Formula; Space group; Case; Method; Remark; Result
orthorhombic intermetallic CaPdCd; Pnma, No. 62; r2SCAN structure, axes b < a < c; HSE06 + Boltzmann transport with a constant relaxation time; "the same calculation in r2SCAN missed its lab check on Hall coefficients for a constant mean free path; a component's sign depends on the scattering that is assumed"; "normal Hall coefficient at 295 K (low field along a, negative for n-type conduction) 0.199 ×10⁻¹⁰ m³/C; ordinary low-field Hall coefficient RH for B ∥ b at 295 K (negative for electrons) -1.20 ×10⁻¹⁰ m³/C; ordinary Hall coefficient R0 in the low-field limit (T = 295 K, H ∥ c, negative for electrons) -0.684 ×10⁻¹⁰ m³/C; 295 K ordinary Hall coeff. (low field, avg. over directions, − for electrons, + for holes) -0.563 ×10⁻¹⁰ m³/C"
orthorhombic intermetallic SrPdGa3; Cmcm, No. 63; r2SCAN structure, axes c < a < b; HSE06 + Boltzmann transport with a constant mean free path; "the same calculation in r2SCAN missed its lab check; a component's sign depends on the scattering that is assumed"; "normal Hall coefficient at 295 K (low field along a, negative for n-type conduction) -0.118 ×10⁻¹⁰ m³/C; ordinary low-field Hall coefficient RH for B ∥ b at 295 K (negative for electrons) 0.471 ×10⁻¹⁰ m³/C; ordinary Hall coefficient R0 in the low-field limit (T = 295 K, H ∥ c, negative for electrons) -5.89 ×10⁻¹⁰ m³/C; 295 K ordinary Hall coeff. (low field, avg. over directions, − for electrons, + for holes) -1.84 ×10⁻¹⁰ m³/C"
tetragonal hafnium copper antimonide (Hf2CuSb3); P-4m2, No. 115; r2SCAN structure; HSE06 + Boltzmann transport with a constant mean free path; "the same calculation in r2SCAN missed its lab check; a component's sign depends on the scattering that is assumed; so anisotropic that a polycrystal's value can lie far from the mean"; "normal Hall coefficient at 295 K (low field along a, negative for n-type conduction) 2.23 ×10⁻¹⁰ m³/C; ordinary Hall coefficient R0 in the low-field limit (T = 295 K, H ∥ c, negative for electrons) 4.83 ×10⁻¹⁰ m³/C; 295 K ordinary Hall coeff. (low field, avg. over directions, − for electrons, + for holes) 3.10 ×10⁻¹⁰ m³/C"
rhombohedral yttrium nickel boride (YNi12B6); R-3m, No. 166; r2SCAN structure; r2SCAN + SOC + Boltzmann transport with a constant mean free path; the same calculation in r2SCAN missed its lab check; "normal Hall coefficient at 295 K (low field along a, negative for n-type conduction) -0.977 ×10⁻¹⁰ m³/C; ordinary Hall coefficient R0 in the low-field limit (T = 295 K, H ∥ c, negative for electrons) 1.02 ×10⁻¹⁰ m³/C; 295 K ordinary Hall coeff. (low field, avg. over directions, − for electrons, + for holes) -0.311 ×10⁻¹⁰ m³/C"
cubic intermetallic LiIrIn2; Fm-3m, No. 225; r2SCAN structure; r2SCAN + Boltzmann transport with a constant mean free path; this method missed its lab check; ordinary Hall effect (OHE) coefficient at 295 K (weak field, negative for electrons) 0.713 ×10⁻¹⁰ m³/C
hexagonal intermetallic LaMg4Cu; P-62m, No. 189; r2SCAN structure; r2SCAN + Boltzmann transport with a constant relaxation time; "this method missed its lab check on Hall coefficients for a constant mean free path; so anisotropic that a polycrystal's value can lie far from the mean"; "normal Hall coefficient at 295 K (low field along a, negative for n-type conduction) 2.74 ×10⁻¹⁰ m³/C; ordinary Hall coefficient R0 in the low-field limit (T = 295 K, H ∥ c, negative for electrons) 12.5 ×10⁻¹⁰ m³/C; 295 K ordinary Hall coeff. (low field, avg. over directions, − for electrons, + for holes) 5.99 ×10⁻¹⁰ m³/C"
L12 GeNi3; -; r2SCAN structure; r2SCAN + Boltzmann transport with a constant mean free path; "this method missed its lab check; the mean Hall coefficient's sign depends on the scattering that is assumed; the bands' parts of the mean Hall coefficient nearly cancel, so unequal scattering could change even its sign"; ordinary Hall effect (OHE) coefficient at 295 K (weak field, negative for electrons) 0.900 ×10⁻¹⁰ m³/C
L21 GaNi2V; -; r2SCAN structure; r2SCAN + SOC + Boltzmann transport with a constant mean free path; "the same calculation in r2SCAN missed its lab check; the lattice has imaginary phonons at 295 K in one or more functionals"; ordinary Hall effect (OHE) coefficient at 295 K (weak field, negative for electrons) 2.59 ×10⁻¹⁰ m³/C
orthorhombic lutetium germanide (LuGe2); Cmcm, No. 63; r2SCAN structure, axes c < a < b; PBEsol + Boltzmann transport with a constant mean free path; "the same calculation in r2SCAN missed its lab check; so anisotropic that a polycrystal's value can lie far from the mean"; "normal Hall coefficient at 295 K (low field along a, negative for n-type conduction) 1.87 ×10⁻¹⁰ m³/C; ordinary low-field Hall coefficient RH for B ∥ b at 295 K (negative for electrons) 0.857 ×10⁻¹⁰ m³/C; ordinary Hall coefficient R0 in the low-field limit (T = 295 K, H ∥ c, negative for electrons) 4.76 ×10⁻¹⁰ m³/C; 295 K ordinary Hall coeff. (low field, avg. over directions, − for electrons, + for holes) 2.50 ×10⁻¹⁰ m³/C"
rhombohedral intermetallic LuAu3Al7; R-3c, No. 167; r2SCAN structure; HSE06 + Boltzmann transport with a constant mean free path; "the same calculation in r2SCAN missed its lab check; so anisotropic that a polycrystal's value can lie far from the mean"; "normal Hall coefficient at 295 K (low field along a, negative for n-type conduction) 11.5 ×10⁻¹⁰ m³/C; ordinary Hall coefficient R0 in the low-field limit (T = 295 K, H ∥ c, negative for electrons) 4.87 ×10⁻¹⁰ m³/C; 295 K ordinary Hall coeff. (low field, avg. over directions, − for electrons, + for holes) 9.30 ×10⁻¹⁰ m³/C"
orthorhombic intermetallic SrZn5; Pnma, No. 62; r2SCAN structure, axes b < c < a; r2SCAN + Boltzmann transport with a constant mean free path; "this method missed its lab check; a component's sign depends on the scattering that is assumed"; "normal Hall coefficient at 295 K (low field along a, negative for n-type conduction) 3.85 ×10⁻¹⁰ m³/C; ordinary low-field Hall coefficient RH for B ∥ b at 295 K (negative for electrons) 2.75 ×10⁻¹⁰ m³/C; ordinary Hall coefficient R0 in the low-field limit (T = 295 K, H ∥ c, negative for electrons) 4.17 ×10⁻¹⁰ m³/C; 295 K ordinary Hall coeff. (low field, avg. over directions, − for electrons, + for holes) 3.59 ×10⁻¹⁰ m³/C"
Heusler LuNi2Sn; -; r2SCAN structure; PBEsol + Boltzmann transport with a constant relaxation time; the same calculation in r2SCAN missed its lab check on Hall coefficients for a constant mean free path; ordinary Hall effect (OHE) coefficient at 295 K (weak field, negative for electrons) 2.96 ×10⁻¹⁰ m³/C
tetragonal rhodium phosphide (Rh3P2); P-4m2, No. 115; r2SCAN structure; r2SCAN + SOC + Boltzmann transport with a constant mean free path; "the same calculation in r2SCAN missed its lab check; the lattice has imaginary phonons at 295 K in one or more functionals"; "normal Hall coefficient at 295 K (low field along a, negative for n-type conduction) 1.24 ×10⁻¹⁰ m³/C; ordinary Hall coefficient R0 in the low-field limit (T = 295 K, H ∥ c, negative for electrons) -0.339 ×10⁻¹⁰ m³/C; 295 K ordinary Hall coeff. (low field, avg. over directions, − for electrons, + for holes) 0.712 ×10⁻¹⁰ m³/C"
cubic molybdenum palladium nitride (Mo3Pd2N); P4132, No. 213; r2SCAN structure; LAK + Boltzmann transport with a constant relaxation time; "the same calculation in r2SCAN missed its lab check on Hall coefficients for a constant mean free path; the mean Hall coefficient's sign depends on the scattering that is assumed"; ordinary Hall effect (OHE) coefficient at 295 K (weak field, negative for electrons) -1.86 ×10⁻¹⁰ m³/C
ε-Cu3Sn; Pmmn, No. 59; r2SCAN structure, axes a < c < b; r2SCAN + SOC + Boltzmann transport with a constant mean free path; the same calculation in r2SCAN missed its lab check; "normal Hall coefficient at 295 K (low field along a, negative for n-type conduction) 1.08 ×10⁻¹⁰ m³/C; ordinary low-field Hall coefficient RH for B ∥ b at 295 K (negative for electrons) 1.11 ×10⁻¹⁰ m³/C; ordinary Hall coefficient R0 in the low-field limit (T = 295 K, H ∥ c, negative for electrons) 1.68 ×10⁻¹⁰ m³/C; 295 K ordinary Hall coeff. (low field, avg. over directions, − for electrons, + for holes) 1.29 ×10⁻¹⁰ m³/C"
orthorhombic intermetallic SrAuIn; Pnma, No. 62; r2SCAN structure, axes b < a < c; PBEsol + Boltzmann transport with a constant mean free path; "the same calculation in r2SCAN missed its lab check; the mean Hall coefficient's sign depends on the scattering that is assumed"; "normal Hall coefficient at 295 K (low field along a, negative for n-type conduction) -0.816 ×10⁻¹⁰ m³/C; ordinary low-field Hall coefficient RH for B ∥ b at 295 K (negative for electrons) -2.51 ×10⁻¹⁰ m³/C; ordinary Hall coefficient R0 in the low-field limit (T = 295 K, H ∥ c, negative for electrons) 1.09 ×10⁻¹⁰ m³/C; 295 K ordinary Hall coeff. (low field, avg. over directions, − for electrons, + for holes) -0.744 ×10⁻¹⁰ m³/C"
ilmenite AgBiO3; -; r2SCAN structure; r2SCAN + Boltzmann transport with a constant mean free path; "this method missed its lab check; its Fermi surface is small, so slight doping could change this greatly"; "normal Hall coefficient at 295 K (low field along a, negative for n-type conduction) -10.3 ×10⁻¹⁰ m³/C; ordinary Hall coefficient R0 in the low-field limit (T = 295 K, H ∥ c, negative for electrons) -113 ×10⁻¹⁰ m³/C; 295 K ordinary Hall coeff. (low field, avg. over directions, − for electrons, + for holes) -44.5 ×10⁻¹⁰ m³/C"
hexagonal intermetallic Al5W; P6322, No. 182; r2SCAN structure; PBEsol + Boltzmann transport with a constant mean free path; the same calculation in r2SCAN missed its lab check; "normal Hall coefficient at 295 K (low field along a, negative for n-type conduction) -5.45 ×10⁻¹⁰ m³/C; ordinary Hall coefficient R0 in the low-field limit (T = 295 K, H ∥ c, negative for electrons) -0.215 ×10⁻¹⁰ m³/C; 295 K ordinary Hall coeff. (low field, avg. over directions, − for electrons, + for holes) -3.71 ×10⁻¹⁰ m³/C"
Nb2CS2; R-3m; r2SCAN structure; HSE06 + Boltzmann transport with a constant mean free path; "the same calculation in r2SCAN missed its lab check; without dispersion, so weakly bound layers or chains may lie too far apart; the mean Hall coefficient's sign depends on the scattering that is assumed; so anisotropic that a polycrystal's value can lie far from the mean"; "normal Hall coefficient at 295 K (low field along a, negative for n-type conduction) 2.41 ×10⁻¹⁰ m³/C; ordinary Hall coefficient R0 in the low-field limit (T = 295 K, H ∥ c, negative for electrons) -5.53 ×10⁻¹⁰ m³/C; 295 K ordinary Hall coeff. (low field, avg. over directions, − for electrons, + for holes) -0.236 ×10⁻¹⁰ m³/C"
orthorhombic lutetium nickel silicide (Lu2Ni3Si5); Ibam, No. 72; r2SCAN structure, axes c < a < b; r2SCAN + Boltzmann transport with a constant relaxation time; this method missed its lab check on Hall coefficients for a constant mean free path; "normal Hall coefficient at 295 K (low field along a, negative for n-type conduction) 10.1 ×10⁻¹⁰ m³/C; ordinary low-field Hall coefficient RH for B ∥ b at 295 K (negative for electrons) 9.34 ×10⁻¹⁰ m³/C; ordinary Hall coefficient R0 in the low-field limit (T = 295 K, H ∥ c, negative for electrons) 13.7 ×10⁻¹⁰ m³/C; 295 K ordinary Hall coeff. (low field, avg. over directions, − for electrons, + for holes) 11.0 ×10⁻¹⁰ m³/C"
Li2Sr3; P42/mnm; r2SCAN structure; r2SCAN + SOC + Boltzmann transport with a constant mean free path; "the same calculation in r2SCAN missed its lab check; the structure isn't fully relaxed; the mean Hall coefficient's sign depends on the scattering that is assumed"; "normal Hall coefficient at 295 K (low field along a, negative for n-type conduction) 9.05 ×10⁻¹⁰ m³/C; ordinary Hall coefficient R0 in the low-field limit (T = 295 K, H ∥ c, negative for electrons) -10.6 ×10⁻¹⁰ m³/C; 295 K ordinary Hall coeff. (low field, avg. over directions, − for electrons, + for holes) 2.50 ×10⁻¹⁰ m³/C"
monoclinic bismuth iodide (Bi9I2); P21/m, No. 11; r2SCAN structure, axes b < a < c; LAK + Boltzmann transport with a constant relaxation time; "the same calculation in r2SCAN missed its lab check on Hall coefficients for a constant mean free path; without dispersion, so weakly bound layers or chains may lie too far apart; the mean Hall coefficient's sign depends on the scattering that is assumed; so anisotropic that a polycrystal's value can lie far from the mean"; 295 K ordinary Hall coeff. (low field, avg. over directions, − for electrons, + for holes) -8.89 ×10⁻¹⁰ m³/C
LaAlGe; I41md; r2SCAN structure; HSE06 + Boltzmann transport with a constant relaxation time; "the same calculation in r2SCAN missed its lab check on Hall coefficients for a constant mean free path; its Fermi surface is small, so slight doping could change this greatly; this method found a gap on its coarse mesh, which may be false"; "normal Hall coefficient at 295 K (low field along a, negative for n-type conduction) -80.0 ×10⁻¹⁰ m³/C; ordinary Hall coefficient R0 in the low-field limit (T = 295 K, H ∥ c, negative for electrons) 157 ×10⁻¹⁰ m³/C; 295 K ordinary Hall coeff. (low field, avg. over directions, − for electrons, + for holes) -1.12 ×10⁻¹⁰ m³/C"
rhombohedral intermetallic Na5Sn2; R-3m, No. 166; r2SCAN structure; HSE06 + Boltzmann transport with a constant relaxation time; "the same calculation in r2SCAN missed its lab check on Hall coefficients for a constant mean free path; a component's sign depends on the scattering that is assumed"; "normal Hall coefficient at 295 K (low field along a, negative for n-type conduction) 14.7 ×10⁻¹⁰ m³/C; ordinary Hall coefficient R0 in the low-field limit (T = 295 K, H ∥ c, negative for electrons) 2.63 ×10⁻¹⁰ m³/C; 295 K ordinary Hall coeff. (low field, avg. over directions, − for electrons, + for holes) 10.7 ×10⁻¹⁰ m³/C"